First-principles data

Formula & Case & Theory & Remark & ΔE$_{HOMO}$ relative to the polar Pca2_1 phase, aligned at the anions [eV] & Conduction-band offset relative to the polar Pca21 phase (anion-aligned) [eV] \\
\hline
antipolar orthorhombic (Pbca) Hf0.5Zr0.5O2 with Ti on 18.8% of the cation sites & stress-free, one quasi-random Hf13Zr13Ti6O64 cell & HSE06 on r²SCAN+rVV10 geometries & not checked against measurements & -0.08 & -0.18 \\
tetragonal (P42/nmc) HfO2 with Sm on 12.5% of the cation sites and compensating vacancies on 3.12% of the O sites & stress-free, one quasi-random Hf28Sm4O62 cell & HSE06 on r²SCAN+rVV10 geometries & not checked against measurements; the tetragonal cell is distorted, and is tetragonal only on average; nearer to cubic than to tetragonal; 4f levels left out & -0.02 & 0.59 \\
m-ZrO$_{2}$ (space group P21/c) with substitutional Al at 12.5% and Ge at 6.25% of cation sites plus charge-compensating vacancies at 3.12% of O sites & fully relaxed, single Zr$_{26}$Al$_{4}$Ge$_{2}$O$_{62}$ SQS & HSE06 on r²SCAN+rVV10 geometries & not checked against measurements; the polar phase is strongly distorted & 0.10 & -0.13 \\
antipolar orthorhombic (Pbca) HfO2 with Al on 12.5% of the cation sites and compensating vacancies on 3.12% of the O sites, with the dopants filling adjacent cation planes in turn, normal to the polar phase's c axis & stress-free, Hf28Al4O62 cell & HSE06 on r²SCAN+rVV10 geometries & not checked against measurements & 0.01 & 0.09 \\
antipolar orthorhombic (Pbca) HfO2 with Zn on 9.38% of the cation sites and compensating vacancies on 4.69% of the O sites & stress-free, one quasi-random Hf29Zn3O61 cell & HSE06 on r²SCAN+rVV10 geometries & not checked against measurements & -0.15 & -0.10 \\
antipolar orthorhombic (Pbca) HfO$_{2}$ co-doped with 6.25 cat.% La and 3.12 cat.% Mo & fully relaxed, single Hf$_{29}$La$_{2}$MoO$_{64}$ SQS & HSE06 on r²SCAN+rVV10 geometries & not checked against measurements & -0.03 & -0.05 \\
monoclinic (P21/c) HfO2 with Zr on 25% of the cation sites, with the dopants filling adjacent cation planes in turn, normal to the polar phase's a axis & stress-free, Hf24Zr8O64 cell & HSE06 on r²SCAN+rVV10 geometries & not checked against measurements & 0.04 & -0.38 \\
HfO$_{2}$ in the centrosymmetric orthorhombic Pbcn structure with vanadium substituting for 12.5% of the cations and nitrogen for 6.25% of the anions & fully relaxed, single Hf$_{28}$V$_{4}$O$_{60}$N$_{4}$ SQS & HSE06 on r²SCAN+rVV10 geometries & not checked against measurements & -0.15 & -0.12 \\
Lu+Nb co-substituted HfO$_{2}$ with the tetragonal P42/nmc structure (cation-site fractions: 6.25% Lu, 6.25% Nb) & fully relaxed, single Hf$_{28}$Lu$_{2}$Nb$_{2}$O$_{64}$ SQS & HSE06 on r²SCAN+rVV10 geometries & not checked against measurements & -0.10 & 0.10 \\
tin-doped monoclinic HfO$_{2}$, S.G. P21/c, 3.12% cation-site doping, 1.56% of O sites vacant and uncompensated & fully relaxed, single Hf$_{31}$SnO$_{63}$ SQS & HSE06 on r²SCAN+rVV10 geometries & not checked against measurements & 0.03 & -0.08 \\
monoclinic ZrO$_{2}$ in P21/c symmetry with an Ge fraction of 6.25% on the cation sites, dopants occupying neighbouring cation planes in turn, the planes normal to c of the polar phase & Zr$_{30}$Ge$_{2}$O$_{64}$ supercell, zero stress & HSE06 on r²SCAN+rVV10 geometries & not checked against measurements & 0.00 & -0.31 \\
antipolar orthorhombic Pbca ZrO$_{2}$ with an yttrium cation fraction of 12.5% and a compensating oxygen-vacancy concentration of 3.12% of O sites & fully relaxed, single Zr$_{28}$Y$_{4}$O$_{62}$ SQS & HSE06 on r²SCAN+rVV10 geometries & not checked against measurements; a more distorted form of the stress-free polar phase is lower & -0.07 & 0.19 \\
antipolar orthorhombic (Pbca) ZrO$_{2}$ co-doped with 12.5 cat.% La and 12.5 cat.% Nb & fully relaxed, single Zr$_{24}$La$_{4}$Nb$_{4}$O$_{64}$ SQS & HSE06 on r²SCAN+rVV10 geometries & not checked against measurements; the polar phase is strongly distorted & 0.16 & -0.38 \\
Lu+Ta co-substituted ZrO$_{2}$ with the tetragonal P42/nmc structure (cation-site fractions: 12.5% Lu, 12.5% Ta) & fully relaxed, single Zr$_{24}$Lu$_{4}$Ta$_{4}$O$_{64}$ SQS & HSE06 on r²SCAN+rVV10 geometries & not checked against measurements & -0.10 & 0.07 \\
(Al,Ga):Hf$_{0.5}$Zr$_{0.5}$O$_{2}$, tetragonal P42/nmc, 6.25% Al plus 6.25% Ga cation-site substitution with compensating vacancies on 3.12% of O sites & fully relaxed, single Hf$_{14}$Zr$_{14}$Al$_{2}$Ga$_{2}$O$_{62}$ SQS & HSE06 on r²SCAN+rVV10 geometries & not checked against measurements; the polar phase is strongly distorted; the tetragonal cell is distorted, and is tetragonal only on average & 0.02 & 0.07 \\
antipolar Pbca phase of Hf$_{0.5}$Zr$_{0.5}$O$_{2}$ with uncompensated oxygen vacancies at 3.12% of the oxygen sites & fully relaxed, single Hf$_{16}$Zr$_{16}$O$_{62}$ SQS & HSE06 on r²SCAN+rVV10 geometries & not checked against measurements & -0.03 & 0.04 \\
Lu-doped tetragonal (P42/nmc) HfO$_{2}$ with Lu on 12.5% of cation sites and compensating vacancies on 3.12% of O sites & fully relaxed, single Hf$_{28}$Lu$_{4}$O$_{62}$ SQS & HSE06 on r²SCAN+rVV10 geometries & not checked against measurements & -0.02 & 0.58 \\
Be-doped monoclinic HfO$_{2}$ (P21/c) with Be on 6.25% of cation sites and charge-compensating vacancies on 3.12% of O sites & fully relaxed, single Hf$_{30}$Be$_{2}$O$_{62}$ SQS & HSE06 on r²SCAN+rVV10 geometries & not checked against measurements & 0.05 & -0.21 \\
monoclinic (P21/c) Hf0.25Zr0.75O2 with uncompensated vacancies on 1.56% of the O sites & stress-free, one quasi-random Zr24Hf8O63 cell & HSE06 on r²SCAN+rVV10 geometries & not checked against measurements & -0.06 & -0.16 \\
antipolar orthorhombic ZrO$_{2}$ (Pbca) with 6.25% of the cations replaced by Y and 3.12% of the anions by F & fully relaxed, single Zr$_{30}$Y$_{2}$O$_{62}$F$_{2}$ SQS & HSE06 on r²SCAN+rVV10 geometries & not checked against measurements & -0.11 & -0.20 \\
monoclinic Hf$_{0.5}$Zr$_{0.5}$O$_{2}$ (P21/c) alloyed with Ca and Nb at 6.25% and 12.5% of the metal sites, respectively & fully relaxed, single Hf$_{13}$Zr$_{13}$Nb$_{4}$Ca$_{2}$O$_{64}$ SQS & HSE06 on r²SCAN+rVV10 geometries & not checked against measurements & -0.15 & 0.01 \\
tin-doped monoclinic ZrO$_{2}$, S.G. P21/c, 3.12% cation-site doping, 1.56% of O sites vacant and uncompensated & fully relaxed, single Zr$_{31}$SnO$_{63}$ SQS & HSE06 on r²SCAN+rVV10 geometries & not checked against measurements & 0.08 & -0.09 \\
Ca-doped monoclinic HfO$_{2}$ (P21/c) with Ca on 9.38% of cation sites and charge-compensating vacancies on 4.69% of O sites & fully relaxed, single Hf$_{29}$Ca$_{3}$O$_{61}$ SQS & HSE06 on r²SCAN+rVV10 geometries & not checked against measurements; the polar phase is strongly distorted; a more distorted form of the stress-free polar phase is lower & 0.03 & -0.47 \\
antipolar orthorhombic (Pbca) ZrO2 with Y on 3.12% of the cation sites, Sc on 3.12% of the cation sites and compensating vacancies on 1.56% of the O sites & stress-free, one quasi-random Zr30YScO63 cell & HSE06 on r²SCAN+rVV10 geometries & not checked against measurements & -0.11 & -0.05 \\